the gas-phase dissociative ionization e⁻ + Rh(hfac)(CO) → Rh(CO)⁺ + hfac + 2 e⁻, hfac: hexafluoroacetylacetonato
functional: ωB97M-V//ωB97X-D3(BJ)
remark: not checked against measurements
thermochemical threshold energy at 0 K: 11.27 eV

Gd-doped wurtzite GaN with Gd on 8.33% of cation sites, 0 GPa, one Ga44Gd4N48 quasirandom supercell, spatially uniform +P to −P switching through P6_3/mmc
functional: HSE06 on r²SCAN+rVV10 geometries
remark: 4f levels left out
calculated band gap (at the transition state): 2.52 eV

hydrogenated a-Si containing 10 atomic percent hydrogen (represented by H12Si108), reaction Si-Si + HF → Si-F + H-Si of one molecule with one Si-Si bond, attack on Si with 4 Si neighbours at one 2.45 Å bond chosen for a low-lying transition state, the departing Si having 4 Si neighbours at 102°, 114° and 118° to the bond
functional: r²SCAN+rVV10
remark: a learned potential made the glass; some cells of the glass have a lower form
zero-point correction to the energy of the molecule beside the bond before it reacts (relative to the free gas and the empty glass): 0.02 eV
zero-point correction to the reaction energy (from the free gas and the empty glass): 0.03 eV

a-InGaZnO4 (cooling rate 270 K/ps), O atom (bonded to 1 In and 2 Ga; 3.48 Å from the defect) at interstitial H (charge +1; as a hydroxyl; nearest metals In at 2.7 Å, Zn at 2.8 Å, In at 2.8 Å, In at 3.1 Å and In at 3.1 Å)
functional: HSE06 on r²SCAN geometries
remark: such values missed their lab check; a learned potential made the glass; includes a lasting rearrangement of the glass
quadrupole coupling C_Q of ¹⁷O: 6.85 MHz

gas-phase reaction SiMe(NMe2)3 → SiHMe(NMe2)2 + MeN=CH2
functional: ωB97M-V//PBE0-D3(BJ)
remark: not checked against measurements
reaction enthalpy at 298 K: 165.4 kJ/mol
Gibbs energy of reaction at 298 K and 1 bar: 111 kJ/mol
Gibbs energy of reaction at 500 K and 1 bar: 72 kJ/mol
Gibbs energy of reaction at 700 K and 1 bar: 34 kJ/mol

SiH2I2 adsorbed on Si(100)-(2×1), with one Cl on each dimer atom, coverage 0.85 per nm², intact
functional: r²SCAN+rVV10
remark: at best metastable, as a reacted form is lower in r2SCAN+rVV10
deformation energy of the surface: 0.00 eV
deformation energy of the adsorbate: 0.00 eV
interaction energy of the deformed adsorbate and surface: -0.33 eV
nonlocal dispersion term of the adsorption energy: -0.24 eV
zero-point energy change on adsorption: 0.01 eV
highest harmonic wavenumber of the adsorbate: 2262 cm-1

gas-phase dissociative electron attachment e⁻ + Htriaz → (CH3)2CHNNNH + iPr⁻, parent molecule: 1,3-diisopropyltriazene
functional: ωB97M-V//ωB97X-D3(BJ)
remark: not checked against measurements
thermochemical threshold energy at 0 K: 3.59 eV

Rh [Fm-3m], under a constant hydrostatic pressure of 4 GPa, in shear on (111) along [11-2], other stresses relaxed, stress and strain counted from the hydrostatic state
functional: r²SCAN
strain enthalpy (at 17.5% shear strain): 135.8 meV/atom